[HSE06+BSE] carbon disulfide (Cmce), biaxially strained by +4.5% in the (010) plane: binding energy of the lowest direct exciton = 3.104 eV, energy of the lowest bright exciton = 3.458 eV
[HSE06+BSE] C5H4N2O2 (P2_1/m), -3% [010] uniaxial strain: binding energy of the lowest direct exciton = 2.491 eV, energy of the lowest bright exciton = 3.526 eV
[G0W0+BSE] LiS (I4/mmm): binding energy of the lowest direct exciton = 0.955 eV, energy of the lowest bright exciton = 2.928 eV, refractive index at 589 nm with excitons = 1.989
[HSE06+BSE] RbCdSbCl6 (P312): binding energy of the lowest direct exciton = 1.027 eV, energy of the lowest bright exciton = 3.366 eV, refractive index at 589 nm with excitons = 2.047
[HSE06+BSE] selenium dioxide (P1): binding energy of the lowest direct exciton = 0.988 eV, energy of the lowest bright exciton = 3.800 eV, refractive index at 589 nm with excitons = 2.167 [experiment: SeO2 (P42/mbc): refractive index = 1.76 (at 589 nm)]
[HSE06+BSE] C4H10S (P1): binding energy of the lowest direct exciton = 2.121 eV, energy of the lowest bright exciton = 4.327 eV, refractive index at 589 nm with excitons = 1.748
[HSE06+BSE] RbAlSe2O8 (P-3m1), pressurized to 16 GPa: binding energy of the lowest direct exciton = 1.354 eV, energy of the lowest bright exciton = 4.369 eV, refractive index at 589 nm with excitons = 1.762
[HSE06+BSE] fcc argon, pressurized to 3 GPa: binding energy of the lowest direct exciton = 1.650 eV, energy of the lowest bright exciton = 9.096 eV, refractive index at 589 nm with excitons = 1.535 [experiment: Ar (solid, Fm-3m) at ambient pressure: exciton binding energy = 2.1 eV (single crystal, n=1 Frenkel exciton), refractive index = 1.291 (at 589 nm, 20 K)]
[HSE06+BSE] K2HfHF5 (Amm2), pressurized to 4 GPa: binding energy of the lowest direct exciton = 1.913 eV, energy of the lowest bright exciton = 5.024 eV, onset of strong absorption (10 per μm) = 4.838 eV, reflectance at 589 nm = 6.834 %, refractive index at 589 nm = 1.708
[HSE06+BSE] KCuC2N2 (R-3m): binding energy of the lowest direct exciton = 2.328 eV, energy of the lowest bright exciton = 2.372 eV
[HSE06+BSE] KAgC2N2 (R-3m): binding energy of the lowest direct exciton = 1.719 eV, energy of the lowest bright exciton = 2.998 eV, onset of strong absorption (10 per μm) = 2.825 eV, reflectance at 589 nm = 8.336 %, refractive index at 589 nm = 1.812 [experiment: KAgC2N2 (P-31c): refractive index = 1.63 (at 589 nm, along c, 298 K)]
[HSE06+BSE] Ga5H9 (I4mm): binding energy of the lowest direct exciton = 0.609 eV, energy of the lowest bright exciton = 2.649 eV, reflectance at 589 nm = 16.20 %, refractive index at 589 nm = 2.348
[HSE06+BSE] LaYTa2O8 (P2) (remark: doubtful): binding energy of the lowest direct exciton = 1.241 eV, energy of the lowest bright exciton = 5.132 eV, onset of strong absorption (10 per μm) = 5.033 eV, reflectance at 589 nm = 12.92 %, refractive index at 589 nm = 2.122
[HSE06+BSE] NaH2I (P2_1/m): binding energy of the lowest direct exciton = 1.135 eV, energy of the lowest bright exciton = 4.262 eV, refractive index at 589 nm with excitons = 1.880
[HSE06+BSE] CdI2-type ytterbium(II) iodide: binding energy of the lowest direct exciton = 0.771 eV, energy of the lowest bright exciton = 4.546 eV, refractive index at 589 nm with excitons = 2.133
[HSE06+BSE] SrN6 (P2_1/m), constrained to the BaN6 lattice: binding energy of the lowest direct exciton = 2.807 eV
[G0W0+BSE] ordered GaCl0.5Br2.5 (Pm): binding energy of the lowest direct exciton = 1.750 eV, energy of the lowest bright exciton = 5.070 eV, refractive index at 589 nm with excitons = 1.749
[HSE06+BSE] Li3SeH (Pm-3m), +1% biaxial strain in the (111) plane: binding energy of the lowest direct exciton = 0.345 eV, energy of the lowest bright exciton = 4.599 eV, refractive index at 589 nm with excitons = 2.617
[HSE06+BSE] manganese selenide (P-3m1), biaxially strained by -2% in the (0001) plane: binding energy of the lowest direct exciton = 0.412 eV, reflectance at 589 nm = 20.40 %, refractive index at 589 nm = 2.647 [experiment: unstrained MnSe (Fm-3m): refractive index = 3.12 (at 589 nm)]
[HSE06+BSE] KSeO4 (P-1), +2.25% [100] uniaxial strain: binding energy of the lowest direct exciton = 3.538 eV, energy of the lowest bright exciton = 4.266 eV
[HSE06+BSE] barium magnesium fluoride (Cmcm): binding energy of the lowest direct exciton = 1.259 eV, energy of the lowest bright exciton = 8.192 eV, refractive index at 589 nm with excitons = 1.546 [experiment: BaMgF4 (Cmc21): refractive index = 1.4678 (single crystal, at 532 nm, middle principal value, 298 K)]
[HSE06+BSE] krypton (Fm-3m), biaxially strained by +1% in the (111) plane: binding energy of the lowest direct exciton = 2.033 eV, energy of the lowest bright exciton = 6.601 eV, refractive index at 589 nm with excitons = 1.474 [experiment: unstrained Kr (solid, Fm-3m): exciton binding energy = 1.5 eV (single crystal, n=1 Frenkel exciton), refractive index = 1.346 (at 546.1 nm, solid at the triple point)]
[HSE06+BSE] KZnN3O6 (R3): binding energy of the lowest direct exciton = 2.706 eV, energy of the lowest bright exciton = 3.006 eV
[G0W0+BSE] Al2SeSCl2 (Pm), -1.2% [010] uniaxial strain: binding energy of the lowest direct exciton = 0.523 eV, reflectance at 589 nm = 11.17 %, refractive index at 589 nm = 2.004